First-principles data

a 5-layer stack of BN in Ab Bc Ab Bc Ca stacking (site letters run upward through the stack, cations lowercase and anions uppercase) was studied in r2SCAN+rVV10 (remark: not checked against measurements), where its ⟨φ⟩_2 − ⟨φ⟩_1 (layer averages of the electrostatic potential at the atoms, numbered from the lowest layer) equals 139.0 mV, its upward e⁻ transfer (layer 1 → layer 2) equals -3.29 ×10¹² cm⁻², its ⟨φ⟩_3 − ⟨φ⟩_2 (layer averages of the electrostatic potential at the atoms, numbered from the lowest layer) equals -114.5 mV, its upward e⁻ transfer (layer 2 → layer 3) equals 3.26 ×10¹² cm⁻², its ⟨φ⟩_4 − ⟨φ⟩_3 (layer averages of the electrostatic potential at the atoms, numbered from the lowest layer) equals 118.5 mV and its upward e⁻ transfer (layer 3 → layer 4) equals -3.24 ×10¹² cm⁻².